Q: What does HSE06 give for Ta in an interstitial position (Ta$_{\mathrm{i}}$) in rhombohedral Bi$_{2}$Se$_{3}$ (remark: a lower state may be missing; spin-orbit coupling matters here, and is left out; less sure for a partly filled d or f shell; an unsure finite-size correction; this method missed its lab check)?
A: The (+5/+4) transition level above the valence band is 0.48 eV and the (+5/+4) transition level below the conduction band is 0.36 eV.